DFT results

Formula & Symmetry & System & Functional & Formation energy with Fermi level at valence band top (charge +2) [eV] & Formation energy with Fermi level at valence band top (charge 0) [eV] & Formation energy with Fermi level at valence band top (charge -1) [eV] & Formation energy with Fermi level at valence band top (charge -2) [eV] & Formation energy with Fermi level at valence band top (charge -3) [eV] & Formation energy with Fermi level at valence band top (charge -4) [eV] \\
\hline
Hf7ZrO16 & P-1 & missing hafnium atom, site 2i at 0.33 0.09 0.97, in the growth that favours it most & r²SCAN with HSE06 band edges & 5.50 & 6.48 & 8.30 & 10.42 & 11.85 & 13.85 \\